Compound  Symmetry  Method  Result
Ti$_{2}$ON$_{2}$  P1, #1  r²SCAN  titanium 3d occupation number per atom 2.1; Ti 3d-band center vs. VBM (occupied states) -3.23 eV; oxygen 2p occupation number per atom 4.9; O 2p-band center vs. VBM (occupied states) -3.97 eV; nitrogen 2p occupation number per atom 4.1; N 2p-band center vs. VBM (occupied states) -2.49 eV
SrBa$_{4}$Sb$_{3}$O$_{12}$  Im$\bar{3}$m, #229  r²SCAN  barium 5p occupation number per atom 5.9; occupied Ba 5p band center relative to the Fermi level -14.14 eV; antimony 5s occupation number per atom 0.9; occupied Sb 5s band center relative to the Fermi level -10.03 eV; antimony 5p occupation number per atom 1.1; occupied Sb 5p band center relative to the Fermi level -7.37 eV
yttrium nickel arsenide (YNiAs)  P$\bar{6}$m2, #187  r²SCAN  yttrium 4d occupation number per atom 2.1; occupied Y 4d band center relative to the Fermi level -2.68 eV; nickel 3d occupation number per atom 8.9; occupied Ni 3d band center relative to the Fermi level -1.79 eV; arsenic 4s occupation number per atom 1.5; occupied As 4s band center relative to the Fermi level -11.67 eV
intermetallic Zr$_{3}$Cu$_{4}$Sn$_{4}$  Immm, #71  r²SCAN  tin 5p occupation number per atom 3.2; occupied Sn 5p band center relative to the Fermi level -3.59 eV
potassium cadmium actinium bromide (KCdAcBr$_{6}$)  P$\bar{3}$1c, #163  r2SCAN+rVV10  potassium 3p occupation number per atom 6.0; K 3p-band center vs. VBM (occupied states) -11.51 eV; cadmium 4d occupation number per atom 10; Cd 4d-band center vs. VBM (occupied states) -6.69 eV; actinium 6d occupation number per atom 1.6; actinium 5f occupation number per atom 0.4
La6RhIr2Au  R3  r²SCAN  iridium 5d occupation number per atom 8.0; occupied Ir 5d band center relative to the Fermi level -2.76 eV; gold 5d occupation number per atom 9.5; occupied Au 5d band center relative to the Fermi level -5.23 eV
intermetallic NiInGa$_{2}$  Cmcm, #63  r²SCAN  gallium 4s occupation number per atom 1.1; occupied Ga 4s band center relative to the Fermi level -6.36 eV; gallium 4p occupation number per atom 2.2; occupied Ga 4p band center relative to the Fermi level -4.03 eV
C$_{9}$H$_{8}$Br$_{2}$O$_{3}$  P2$_{1}$, #4  r2SCAN+rVV10  bromine 4p occupation number per atom 4.9; Br 4p-band center vs. VBM (occupied states) -2.64 eV
Ag5Zn2Ga12  C2/m  r²SCAN  silver 4d occupation number per atom 9.7; occupied Ag 4d band center relative to the Fermi level -5.63 eV; zinc 3d occupation number per atom 10; occupied Zn 3d band center relative to the Fermi level -7.56 eV; gallium 4s occupation number per atom 1.3; occupied Ga 4s band center relative to the Fermi level -6.00 eV
iron cobalt zinc carbide (FeCo$_{2}$ZnC)  C2/m, #12  r²SCAN  carbon 2p occupation number per atom 3.6; occupied C 2p band center relative to the Fermi level -5.67 eV
intermetallic Ta$_{5}$Ru$_{4}$Rh  P4/mmm, #123  r²SCAN  tantalum 5d occupation number per atom 3.8; occupied Ta 5d band center relative to the Fermi level -3.20 eV; ruthenium 4d occupation number per atom 7.3; occupied Ru 4d band center relative to the Fermi level -3.33 eV; rhodium 4d occupation number per atom 8.2; occupied Rh 4d band center relative to the Fermi level -3.26 eV
intermetallic MnGa$_{2}$  P4/mmm, #123  r²SCAN  manganese 3d occupation number per atom 5.9; occupied Mn 3d band center relative to the Fermi level -2.21 eV; gallium 4s occupation number per atom 1.1; occupied Ga 4s band center relative to the Fermi level -6.74 eV; gallium 4p occupation number per atom 2.1; occupied Ga 4p band center relative to the Fermi level -3.60 eV
intermetallic MgAg$_{4}$  C2/m, #12  r²SCAN  silver 4d occupation number per atom 9.9; occupied Ag 4d band center relative to the Fermi level -4.95 eV
intermetallic TiTaMnFe  F$\bar{4}$3m, #216  r²SCAN  titanium 3d occupation number per atom 2.9; occupied Ti 3d band center relative to the Fermi level -2.43 eV; tantalum 5d occupation number per atom 4.1; occupied Ta 5d band center relative to the Fermi level -2.94 eV; manganese 3d occupation number per atom 6.0; occupied Mn 3d band center relative to the Fermi level -1.84 eV
Ca2RuSbO6  P21/c  r²SCAN  ruthenium 4d occupation number per atom 6.3; Ru 4d-band center vs. VBM (occupied states) -2.44 eV; antimony 5s occupation number per atom 0.7; Sb 5s-band center vs. VBM (occupied states) -9.91 eV; antimony 5p occupation number per atom 1.1; Sb 5p-band center vs. VBM (occupied states) -6.74 eV
YCoAl4  Cmcm  r²SCAN  yttrium 4d occupation number per atom 2.3; occupied Y 4d band center relative to the Fermi level -2.39 eV; cobalt 3d occupation number per atom 8.1; occupied Co 3d band center relative to the Fermi level -1.63 eV; aluminum 3p occupation number per atom 2.1; occupied Al 3p band center relative to the Fermi level -3.32 eV
Ba4Au2Bi5  P2/m  r2SCAN+rVV10  barium 5p occupation number per atom 6.0; occupied Ba 5p band center relative to the Fermi level -14.01 eV; gold 5d occupation number per atom 9.8; occupied Au 5d band center relative to the Fermi level -4.49 eV; bismuth 6s occupation number per atom 1.9; occupied Bi 6s band center relative to the Fermi level -10.69 eV
HgNO$_{4}$H  P2$_{1}$/c, #14  r2SCAN+rVV10  mercury 5d occupation number per atom 9.8; Hg 5d-band center vs. VBM (occupied states) -4.80 eV; nitrogen 2p occupation number per atom 1.8; N 2p-band center vs. VBM (occupied states) -7.75 eV; hydrogen 1s occupation number per atom 0.3; H 1s-band center vs. VBM (occupied states) -6.59 eV
intermetallic LaCu$_{5}$Ag  Pnma, #62  r²SCAN  lanthanum 5d occupation number per atom 2.6; occupied La 5d band center relative to the Fermi level -2.67 eV; lanthanum 4f occupation number per atom 0.2; occupied La 4f band center relative to the Fermi level -2.25 eV; copper 3d occupation number per atom 9.8; occupied Cu 3d band center relative to the Fermi level -2.99 eV
platinum bismuth sulfide (Pt$_{3}$Bi$_{2}$S$_{2}$)  C2/m, #12  r²SCAN  sulfur 3p occupation number per atom 4.5; occupied S 3p band center relative to the Fermi level -4.47 eV
Sn$_{2}$BaBrF$_{5}$  P4/nmm, #129  r²SCAN  barium 5p occupation number per atom 5.9; Ba 5p-band center vs. VBM (occupied states) -11.71 eV; tin 5s occupation number per atom 1.8; Sn 5s-band center vs. VBM (occupied states) -4.00 eV; tin 5p occupation number per atom 0.9; Sn 5p-band center vs. VBM (occupied states) -4.08 eV
Ti2VMo5  I4/mmm  r²SCAN  titanium 3d occupation number per atom 2.9; occupied Ti 3d band center relative to the Fermi level -1.51 eV; vanadium 3d occupation number per atom 3.8; occupied V 3d band center relative to the Fermi level -1.46 eV; molybdenum 4d occupation number per atom 5.3; occupied Mo 4d band center relative to the Fermi level -2.07 eV
Ba2MnF6  I4/mmm  r2SCAN+U  barium 5p occupation number per atom 5.9; Ba 5p-band center vs. VBM (occupied states) -11.69 eV; manganese 3d occupation number per atom 5.2; Mn 3d-band center vs. VBM (occupied states) -1.96 eV; fluorine 2p occupation number per atom 5.8; F 2p-band center vs. VBM (occupied states) -4.26 eV
lanthanum copper silver germanide (La$_{2}$Cu$_{3}$AgGe$_{4}$)  P$\bar{4}$m2, #115  r²SCAN  lanthanum 5d occupation number per atom 2.3; occupied La 5d band center relative to the Fermi level -2.64 eV; lanthanum 4f occupation number per atom 0.2; occupied La 4f band center relative to the Fermi level -1.80 eV; copper 3d occupation number per atom 9.7; occupied Cu 3d band center relative to the Fermi level -3.39 eV
La2Mg2Ru  I4/mmm  r²SCAN  lanthanum 5d occupation number per atom 2.4; occupied La 5d band center relative to the Fermi level -1.87 eV; lanthanum 4f occupation number per atom 0.2; occupied La 4f band center relative to the Fermi level -1.47 eV; ruthenium 4d occupation number per atom 7.4; occupied Ru 4d band center relative to the Fermi level -1.92 eV
C$_{28}$H$_{24}$O$_{4}$S$_{4}$  P$\bar{1}$, #2  r2SCAN+rVV10  sulfur 3p occupation number per atom 3.9; S 3p-band center vs. VBM (occupied states) -2.99 eV
LaMgPd4Sn2  R-3m  r²SCAN  tin 5s occupation number per atom 1.4; occupied Sn 5s band center relative to the Fermi level -7.97 eV; tin 5p occupation number per atom 2.9; occupied Sn 5p band center relative to the Fermi level -3.21 eV
intermetallic Ti$_{5}$Ru$_{4}$Ag  P4/mmm, #123  r²SCAN  titanium 3d occupation number per atom 2.8; occupied Ti 3d band center relative to the Fermi level -2.49 eV; ruthenium 4d occupation number per atom 7.4; occupied Ru 4d band center relative to the Fermi level -3.05 eV; silver 4d occupation number per atom 9.7; occupied Ag 4d band center relative to the Fermi level -5.38 eV
potassium indium fluoride (K$_{3}$InF$_{6}$)  P2$_{1}$/c, #14  r²SCAN  potassium 3p occupation number per atom 6.0; K 3p-band center vs. VBM (occupied states) -9.21 eV; indium 5s occupation number per atom 0.4; In 5s-band center vs. VBM (occupied states) -3.27 eV; indium 5p occupation number per atom 0.5; In 5p-band center vs. VBM (occupied states) -1.74 eV
Cu$_{4}$Ca$_{2}$GeP$_{3}$  P$\bar{4}$m2, #115  r²SCAN  phosphorus 3p occupation number per atom 4.3; occupied P 3p band center relative to the Fermi level -3.74 eV
intermetallic Y$_{2}$HfAg  P4/mmm, #123  r²SCAN  yttrium 4d occupation number per atom 2.2; occupied Y 4d band center relative to the Fermi level -1.34 eV; hafnium 5d occupation number per atom 3.0; occupied Hf 5d band center relative to the Fermi level -0.91 eV; silver 4d occupation number per atom 9.8; occupied Ag 4d band center relative to the Fermi level -5.14 eV
calcium scandium tantalum nitride (Ca$_{3}$Sc$_{2}$TaN$_{6}$)  C2/m, #12  r²SCAN  scandium 3d occupation number per atom 1.4; occupied Sc 3d band center relative to the Fermi level -1.79 eV; tantalum 5d occupation number per atom 2.7; occupied Ta 5d band center relative to the Fermi level -2.80 eV; nitrogen 2p occupation number per atom 4.4; occupied N 2p band center relative to the Fermi level -1.68 eV